Simulation summary

optB86b-vdW gives an antiparallel bilayer of GaSe-type InS on ZrSe2 in AbC BaaB stacking (sites lettered from the bottom, anions in capitals, strained to a common lattice) (remark: not checked against measurements; sensitive to the choice of valence shells) an energy relative to AbC AccA stacking of 13.08 meV per unit cell and an interlayer spacing between the facing atomic planes of 3.053 Å.